First-principles data

According to a collision-limit estimate on PBE0-D3(BJ), the gas-phase reaction AuMe(CNMe) → AuMe + CNMe (CNMe: methyl isocyanide) (remark: not checked against measurements) has an upper-bound log10 k(p→∞) at 200 °C, with k in s⁻¹ of -2.5, an upper-bound log10 k(p→∞) at 300 °C, with k in s⁻¹ of 1.0 and an upper-bound log10 k(p→∞) at 400 °C, with k in s⁻¹ of 3.4. According to a collision-limit estimate on PBE0-D3(BJ), the gas-phase reaction HfCp2Me2 → HfCpMe2 + Cp (remark: not checked against measurements) has an upper-bound log10 k(p→∞) at 200 °C, with k in s⁻¹ of -24.6, an upper-bound log10 k(p→∞) at 300 °C, with k in s⁻¹ of -16.6 and an upper-bound log10 k(p→∞) at 400 °C, with k in s⁻¹ of -10.9. At the a collision-limit estimate on ωB97M-V//PBE0-D3(BJ) level, the gas-phase reaction MoF5 → MoF4 + F (remark: not checked against measurements) shows an upper-bound log10 k(p→∞) at 200 °C, with k in s⁻¹ of -25.5, an upper-bound log10 k(p→∞) at 300 °C, with k in s⁻¹ of -18.1 and an upper-bound log10 k(p→∞) at 400 °C, with k in s⁻¹ of -12.9. According to a collision-limit estimate on ωB97M-V//PBE0-D3(BJ), the gas-phase reaction [Sc(NH2)3]2 → 2 Sc(NH2)3 (remark: not checked against measurements; unsure, as CCSD(T) disagrees) has an upper-bound log10 k(p→∞) at 200 °C, with k in s⁻¹ of -9.7, an upper-bound log10 k(p→∞) at 300 °C, with k in s⁻¹ of -4.8 and an upper-bound log10 k(p→∞) at 400 °C, with k in s⁻¹ of -1.4. According to a collision-limit estimate on PBE0-D3(BJ), the gas-phase reaction TiCl2(OiPr)2 → TiCl(OiPr)2 + Cl (remark: not checked against measurements) has an upper-bound log10 k(p→∞) at 200 °C, with k in s⁻¹ of -27.1, an upper-bound log10 k(p→∞) at 300 °C, with k in s⁻¹ of -19.3 and an upper-bound log10 k(p→∞) at 400 °C, with k in s⁻¹ of -13.9. According to a collision-limit estimate on r²SCAN-D4//PBE0-D3(BJ), the gas-phase reaction VCl3(NHMe) → VCl3 + NHMe (remark: not checked against measurements) has an upper-bound log10 k(p→∞) at 200 °C, with k in s⁻¹ of -13.6, an upper-bound log10 k(p→∞) at 300 °C, with k in s⁻¹ of -7.9 and an upper-bound log10 k(p→∞) at 400 °C, with k in s⁻¹ of -4.0. At the a collision-limit estimate on CCSD(T)//PBE0-D3(BJ) level, the gas-phase reaction SnCl2(C2H4) → SnCl2 + C2H4 (remark: not checked against measurements; a ligand is only loosely held; at the collision or kT/h limit) shows an upper-bound log10 k(p→∞) at 200 °C, with k in s⁻¹ of 13.0. At the a collision-limit estimate on CCSD(T)//PBE0-D3(BJ) level, the gas-phase reaction Sn(allyl)2 → Sn(allyl) + allyl (remark: not checked against measurements; the program warned about an electronic state) shows an upper-bound log10 k(p→∞) at 200 °C, with k in s⁻¹ of -1.4, an upper-bound log10 k(p→∞) at 300 °C, with k in s⁻¹ of 2.2 and an upper-bound log10 k(p→∞) at 400 °C, with k in s⁻¹ of 4.7. At the a collision-limit estimate on ωB97M(2)//PBE0-D3(BJ) level, the gas-phase reaction SiH3F → SiH3 + F (remark: not checked against measurements) shows an upper-bound log10 k(p→∞) at 200 °C, with k in s⁻¹ of -51.7, an upper-bound log10 k(p→∞) at 300 °C, with k in s⁻¹ of -39.7 and an upper-bound log10 k(p→∞) at 400 °C, with k in s⁻¹ of -31.2. According to a collision-limit estimate on CCSD(T)//PBE0-D3(BJ), the gas-phase reaction ReI4 → ReI3 + I (remark: not checked against measurements; a ground state's spin is unsure) has an upper-bound log10 k(p→∞) at 200 °C, with k in s⁻¹ of -5.0, an upper-bound log10 k(p→∞) at 300 °C, with k in s⁻¹ of -1.1 and an upper-bound log10 k(p→∞) at 400 °C, with k in s⁻¹ of 1.7. At the a collision-limit estimate on r²SCAN-D4//PBE0-D3(BJ) level, the gas-phase reaction NBr3 → NBr2 + Br (remark: not checked against measurements) shows an upper-bound log10 k(p→∞) at 200 °C, with k in s⁻¹ of 5.8, an upper-bound log10 k(p→∞) at 300 °C, with k in s⁻¹ of 7.7 and an upper-bound log10 k(p→∞) at 400 °C, with k in s⁻¹ of 9.0. According to a collision-limit estimate on PBE0-D3(BJ), the gas-phase reaction Hf(NMe2)2 → Hf(NMe2) + NMe2 (remark: not checked against measurements) has an upper-bound log10 k(p→∞) at 200 °C, with k in s⁻¹ of -22.1, an upper-bound log10 k(p→∞) at 300 °C, with k in s⁻¹ of -14.8 and an upper-bound log10 k(p→∞) at 400 °C, with k in s⁻¹ of -9.7.